DFT results

bare Cu(111), surface Cu atom (bonded to 9 Cu, and to C and Al of the adsorbate; 0.3 Å above the adsorbate-free surface's top heavy atom) beside intact adsorbed AlEt3, coverage 1.14 per nm² by r2SCAN+rVV10 → shortest bond length Cu-Cu 2.55 Å, longest bond length Cu-Cu 2.70 Å, bond length Cu-C (to the adsorbate) 2.16 Å, bond length Cu-Al (to the adsorbate) 2.53 Å